Simulation summary

At the PBEsol level, a neutral P vacancy (next to 3 B) in Ga2B3P5 (Imm2) (30-atom cell, from the pure elements) shows an energy of formation of 2.8 eV.

According to PET-OMat-S (machine-learned potential), Al_Ni⁰ (next to 3 Al and 9 Ni) in trigonal nickel monoaluminide (#164) (54-atom cell, Al-rich growth conditions) has an energy of formation of -1.0 eV.